DFT results

rutile SnO2, substitutional In on the Sn site (In_Sn) / HSE06 hybrid DFT / distance of the In atom from the lattice site, charge +1: 0.25 angstrom